Task: estimate the r²SCAN+rVV10 result for CsDyCdTe3 in Cmcm.
Answer: band centre from the valence band top (filled shells, Te 5s) -10.50 eV, electrons per atom (filled shells, Te 5p) 4.9 and band centre from the valence band top (filled shells, Te 5p) -1.83 eV

Task: estimate the r²SCAN+rVV10 result for Pb5CdTe6 in C2/m.
Answer: band centre from the valence band top (filled shells, Te 5s) -10.74 eV, electrons per atom (filled shells, Te 5p) 4.5 and band centre from the valence band top (filled shells, Te 5p) -2.12 eV

Task: estimate the r2SCAN result for chalcopyrite GaAs0.5P0.5 in I-42d.
Answer: band centre from the valence band top (filled shells, As 4p) -2.90 eV, electrons per atom (filled shells, P 3p) 3.7 and band centre from the valence band top (filled shells, P 3p) -3.28 eV

Task: estimate the r2SCAN result for KAuZrS3 in P21/m.
Answer: band centre from the valence band top (filled shells, S 3p) -3.22 eV